Calculated properties

ωB97M-V/SMD//B3LYP-D4 predicts that Si–Si scission by HF(aq) in SiH$_3$-SiH$_3$ (Si cluster model) (1 further explicit water, etchant at 1 mol/L, direct path with no adduct) (remark: this method missed its lab check) has a free energy of the pre-reaction complex with respect to the isolated reactants at 25 °C of 26.8 kJ/mol and a G(product complex) − G(separated reactants) at 25 °C of -70.8 kJ/mol.
LC-ωPBE-D3(BJ)/SMD//B3LYP-D4 predicts that the aqueous cleavage of the Si-Si bond of SiF-Si at a corner of a ten-atom cage cut from silicon and capped with H, as on a (111) face (a cluster model of silicon) by water (helped by H3PO4) (3 further explicit waters, etchant at 1 mol/L, associative path) (remark: this method missed its lab check) has a free energy of the pre-reaction complex with respect to the isolated reactants at 25 °C of 24.5 kJ/mol, a Gibbs free energy of the first transition state (Si-O bond formation) relative to the separated reactants at 25 °C of 96.7 kJ/mol, a relative Gibbs energy of the intermediate adduct (25 °C, separated reactants taken as zero) of 78.2 kJ/mol, a relative Gibbs energy of TS2 at 25 °C (Si-Si bond cleavage and 2 H transfers, separated reactants = 0) of 119.5 kJ/mol and a G(product complex) − G(separated reactants) at 25 °C of -43.2 kJ/mol.
r2SCAN-D4/SMD//B3LYP-D4 predicts that the aqueous cleavage of the Ge-H bond of GeH2(SiH3)-H (a cluster model of SiGe) by HF with H3O⁺ (3 further explicit waters, etchant at 1 mol/L, its parts already together, direct path with no adduct) (remark: this method missed its lab check) has a free energy of the pre-reaction complex with respect to the isolated reactants at 25 °C of 32.0 kJ/mol, a free energy change at 25 °C from the separate reactants to the transition state for Ge-F bond making, Ge-H bond breaking and 3 H transfers of 122.2 kJ/mol and a G(product complex) − G(separated reactants) at 25 °C of 21.1 kJ/mol.
r2SCAN-D4/SMD//B3LYP-D4 gives the breaking of the Al-P bond in a cluster model of AlP, Al(OH)$_2$(H$_2$O)-PH$_2$, on reaction with OH⁻ in the aqueous phase (3 additional explicit water molecules, 1 M etchant, hydrolysis) (remark: this method missed its lab check; includes the metal's uptake of water; the metal may hold too few waters) a free energy of the pre-reaction complex with respect to the isolated reactants at 25 °C of -70.8 kJ/mol, a ΔG$_{TS1}$ vs. separate reactants (Al-P breaking, 25 °C) of -39.7 kJ/mol, a ΔG(INT) vs. separated reactants, bond cleaved and no new non-water ligand on the metal, 25 °C of -68.4 kJ/mol and a G(product complex) − G(separated reactants) at 25 °C of -138.6 kJ/mol.
r2SCAN-D4/SMD//B3LYP-D4 predicts that Si-Si bond cleavage in SiF$_3$-Si(OH)$_3$ (a cluster model of silicon) by HF$_2$⁻ in aqueous solution (3 added explicit waters, c(etchant) = 1 mol/L, along the associative path) (remark: this method missed its lab check) has a free energy of the pre-reaction complex with respect to the isolated reactants at 25 °C of -8.1 kJ/mol, a ΔG(INT1, adduct) at 25 °C relative to separated reactants of -32.4 kJ/mol, a free energy of the second transition state (Si–F bond formation and hydrogen transfer) with respect to the isolated reactants at 25 °C of -10.1 kJ/mol, a ΔG(IM2) relative to isolated reactants (adduct, T = 25 °C) of -20.2 kJ/mol, a Gibbs free energy of TS3 relative to separated reactants (Si–Si cleavage, 25 °C) of 41.7 kJ/mol and a Gibbs free energy of intermediate 3 (bond cleaved, new group on the central atom) relative to the separated reactants at 25 °C of 27.3 kJ/mol.
r2SCAN-D4/SMD//B3LYP-D4 gives the aqueous cleavage of the Hf-O bond of Hf(OH)3-OZr(OH)3 (a cluster model of doped or mixed HfO2) by acid hydrolysis with H3O⁺ (3 additional explicit water molecules, 1 M etchant, hydrolysis) (remark: this method missed its lab check; includes the metal's uptake of water; the metal may hold too few waters; forms with a further bridge, which can be much lower, were left out) a free energy of the pre-reaction complex with respect to the isolated reactants at 25 °C of -115.3 kJ/mol and a Gibbs energy of activation Δ‡G from separated reactants (hafnium–oxygen bond cleavage, T = 25 °C) of -57.1 kJ/mol.
ωB97M-V/C-PCM//B3LYP-D4 predicts that the aqueous cleavage of the Ge-Ge bond of Ge(OH)2F-GeH3 (a cluster model of germanium) by HF2⁻ (3 further explicit waters, etchant at 1 mol/L, associative path) (remark: this method missed its lab check) has a free energy of the pre-reaction complex with respect to the isolated reactants at 25 °C of 13.8 kJ/mol, a ΔG(INT1, adduct) at 25 °C relative to separated reactants of 5.9 kJ/mol, a Gibbs free energy of TS2 (Ge–F bond formation and 2 H transfers) relative to the separated reactants at 25 °C of 57.0 kJ/mol, a ΔG(IM2) relative to isolated reactants (adduct, T = 25 °C) of 12.5 kJ/mol, a Gibbs free energy of TS3 relative to separated reactants (Ge–Ge cleavage, 25 °C) of 121.9 kJ/mol and a Gibbs free energy of intermediate 3 (bond cleaved, new group on the central atom) relative to the separated reactants at 25 °C of 105.1 kJ/mol.
r2SCAN-D4/SMD//B3LYP-D4 predicts that the silicon nitride wet-etch step in which two HF molecules cleave the Si-N bond of the model cluster Si(OH)3-NHSi(OH)3 in water (3 further explicit waters, etchant at 1 mol/L, its parts already together, associative path) (remark: this method missed its lab check) has a free energy of the pre-reaction complex with respect to the isolated reactants at 25 °C of 5.3 kJ/mol, a ΔG(separated reactants → TS1) for Si-F formation with 2 H transfers at 25 °C of 22.1 kJ/mol, a relative Gibbs energy of the intermediate adduct (25 °C, separated reactants taken as zero) of -19.1 kJ/mol, a G(TS2) − G(separated reactants) for the Si–N bond-breaking step at 25 °C of -8.1 kJ/mol and a G(product complex) − G(separated reactants) at 25 °C of -69.9 kJ/mol.